Calculated properties

compound & case & functional & remark & depth of the impinging particle referenced to the topmost atom of the host (positive downwards) [Å] \\
\hline
Si(100)-(2×1), with one F on each dimer atom & one impact of a neutral 25 eV F atom, incident along the normal, on a line that passes 1.31 Å from Si 2.5 Å below the top and 0.63 Å from Si 3.9 Å below the top, slab at 0 K, at the moment of the greatest force on the projectile & r2SCAN molecular dynamics & the slab is thin for this impact; one trajectory, not a mean & 2.94 \\